Computed values

Q: What does r2SCAN+rVV10 give for the band of the free N-H stretch of hydrogen-bonded NH2 bonded to Hf and Si (the lower in wavenumber of 2 such; one mode per cell) at the reacting site after the step N-HfCl(NH2)2* + NH3 → N-Hf(NH2)3* + HCl (earlier: HfCl4 binds at N-H and loses Cl as HCl, then NH3 replaces the grafted group's Cl with NH2, releasing HCl (twice)) on β-Si3N4(0001) (NH2: 6.0 nm⁻², NH: 6.0 nm⁻²) (1.5 nm² per periodic cell) (remark: such values missed their lab check in r2SCAN+rVV10; the product may have lower forms; rough for a hydrogen-bonded group)?
A: The anharmonic wavenumber (Morse estimate) is 3316 cm-1.

Q: What does r2SCAN ΔSCF on r2SCAN+rVV10 geometries give for an In atom (in CH5InN; bonded to N and C, and to 2 O of the surface) of the adsorbed product of the step O-InMe2* + NH3 → O-InMe(NH2)* + CH4 (earlier: InMe3 binds at O-H and loses Me as CH4) on α-cristobalite SiO2(101) slab with single (Q3) silanols at a coverage of 4.9 nm⁻² (adsorbate coverage of 0.61 per nm²) (remark: not checked against measurements; the product may have lower forms)?
A: The core-level In 3d5/2 binding-energy shift (relative to In bonded to 3 C in gaseous InMe3) is 0.66 eV, the initial-state part of the In 3d5/2 shift (relative to In bonded to 3 C in gaseous InMe3) is 1.22 eV and the final-state (screening) part of the In 3d5/2 shift (relative to In bonded to 3 C in gaseous InMe3) is -0.56 eV.

Task: estimate the ωB97X-D3(BJ) result for the oxidative addition reaction Pt(CH2CHCH2)2 + CH3OH → PtH(CH2CHCH2)2(CH3O) in the gas phase (remark: a species has a lower, rearranged form).
Answer: reaction entropy at 298 K and 1 bar -163.0 J/(mol K) and zero-point contribution to the reaction enthalpy 1.8 kJ/mol

Task: estimate the binary-encounter-Bethe (BEB) theory on Hartree-Fock orbitals with an ωB97M-V threshold result for gaseous Cu(acac)(SMe2) (name: (acetylacetonato)(dimethyl sulfide)copper) (remark: not checked against measurements; its ionization threshold is unsure).
Answer: electron-impact ionization rate coefficient (Maxwellian electrons, kT = 2 eV) 7.8e-16 m³/s

Q: What does RPBE//r2SCAN+rVV10 give for the etch step (*Ge)SiH3 + HF(g) → *GeH + SiH3F(g) (HF breaking the last Si-Ge back bond) on Ge(111) surface with each topmost Ge atom bonded to one H atom (A_cell = 1.25 nm²) (remark: not checked against measurements)?
A: The adsorption energy before reaction (negative if bound) is 0.02 eV, the reaction energy (from the separated reactants to the separated products) is -0.92 eV, the reaction energy (from the separated reactants to the adsorbed products, before desorption) is -0.77 eV and the desorption energy of the gaseous product is -0.15 eV.

Q: What does RPBE give for Cu substituting for Si at the coincidence interface of tetragonal MoSi2(110) with N-terminated TiN(111) (one solute atom per 0.71 nm², matched at 4:9 surface cells, rotated by 0.1°, TiN strained by 0.9% and 0.6%) (remark: the same calculation in r2SCAN missed its lab check; an idealized interface, with no sites tried inside the TiN; the fracture surfaces are metastable)?
A: The Rice-Wang change in the work of separation per solute atom (negative if embrittling) (solute on the MoSi2 fracture surface) is -0.53 eV.

Q: What does a collision-limit estimate on ωB97M(2)//PBE0-D3(BJ) give for the gas-phase reaction LaCp2H → LaCp2 + H (remark: not checked against measurements)?
A: The log10 of an upper bound on the high-pressure rate constant in s⁻¹ (200 °C) is -14.6, the log10 of an upper bound on the high-pressure rate constant in s⁻¹ (300 °C) is -9.1 and the log10 of an upper bound on the high-pressure rate constant in s⁻¹ (400 °C) is -5.3.

Task: estimate the ωB97X-D3(BJ) result for the Al(C2H4)(C2H5)2 + HF abstraction channel of the gas-phase F + Al(C2H5)3 reaction.
Answer: Hirshfeld charge on the Al in the first product 0.48 e, F-H distance (new bond in the second product) 0.93 Å, F-H Mayer bond order (new bond in the second product) 0.97 and Hirshfeld charge on the F in the second product -0.22 e

Q: What does r2SCAN meta-GGA give for the recoil ejection of TiO from the surface of initially bare TiN(100), then modified (added O: 8.4 per nm²) (kick along the outward normal to the group TiO as a whole with ligands that it shared with its neighbours, which has 1 Ti-N, 3 Ti-O and 1 O-Ti bonds to the surface and whose Ti lies 0.25 Å below the highest atom, 0.71 nm² cell at 0 K)?
A: The mean Bader charge of the N bonded to it (before the kick) is -1.44 e, the mean Bader charge of the O bonded to it (before the kick) is -1.05 e and the mean Bader charge of the Ti bonded to it (before the kick) is 2.08 e.

Q: What does r2SCAN with semicore states give for an O atom (bonded to 2 Ga and 1 Zn at 1.82 to 1.94 Å) (the lower in coupling of 2 such) in amorphous gallium zinc oxide with an atomic Ga:Zn ratio of 1:1 (non-defective cell, melt-quench realization 7) (remark: such values missed their lab check; a learned potential made the glass)?
A: The quadrupole coupling C_Q of ¹⁷O is 4.09 MHz.

Task: estimate the r2SCAN meta-GGA result for Ho-doped polar orthorhombic ZrO2 (Pca2₁) with Ho on 6.25% of cation sites and charge-compensating vacancies on 1.56% of O sites (unstressed, one Zr30Ho2O63 SQS, uniform polarization inversion, polar → tetragonal → reversed polar) (remark: not checked against measurements).
Answer: switching barrier 30.9 meV per formula unit, energy of the reversed state relative to the start, with the dopants left in place 13.7 meV per formula unit and spontaneous polarization (half the charge switched along c) 46.4 μC/cm²

Task: estimate the r2SCAN meta-GGA result for an In atom (with a share of the trapped electrons; neighbours O at 2.15, 2.15, 2.19 and 2.59 Å; nearest metal In at 2.78 Å; 3.63 Å from the defect) at interstitial H (charge -1; as a hydroxyl; nearest metals Zn at 2.4 Å, In at 2.5 Å, Zn at 2.8 Å, Zn at 2.8 Å and Zn at 2.9 Å) in amorphous In-Zn oxide (In:Zn = 2:1) (remark: such values missed their lab check, which had only other elements; a learned potential made the glass; it may ionize in a larger cell; metals trap two of the electrons, and in HSE06 such forms are almost never as stable as charge +1; includes a lasting rearrangement of the glass).
Answer: quadrupole coupling C_Q of ¹¹⁵In -384 MHz and field-gradient asymmetry η 0.56

Task: estimate the harmonic transition-state theory on RPBE//rev-vdW-DF2 result for Me-amd* + BH2* formation from BH2N(C(CH3)(NCH3))(CH3)* on a (0001)-oriented Ru surface (Me-amd: N,N'-dimethylacetamidinate) (remark: a lower, chelated state may have been missed).
Answer: log10 of the forward rate constant in s⁻¹ (200 °C) 6.9, log10 of the forward rate constant in s⁻¹ (300 °C) 8.2 and log10 of the forward rate constant in s⁻¹ (400 °C) 9.1

Q: What does CCSD(T) with measured sublimation enthalpies give for W(s) growth from the gas-phase reactants W(C6H6)2 + 6 H2 with 6 C2H4 as the gaseous by-product?
A: The reaction enthalpy at 298 K is -0.84 eV.

Task: estimate the PBEsol on rescaled r2SCAN geometries result for interstitial Br diffusion in dititanium nitride [P42/mnm] (remark: not checked against measurements; the small cell strains the saddle, raising its energy).
Answer: migration barrier for diffusion along [001] (without zero-point energy) 0.10 eV and migration barrier for diffusion along [001] (with zero-point energy from r2SCAN) 0.09 eV

Task: estimate the ωB97M-V//ωB97X-D3(BJ) result for the gas-phase dissociative electron attachment e⁻ + Pd(OH)(dmap) → Pd(dmap)⁻ (rearranged) + OH (dmap: 1-dimethylamino-2-propoxo) (remark: not checked against measurements).
Answer: thermochemical threshold energy at 0 K 2.08 eV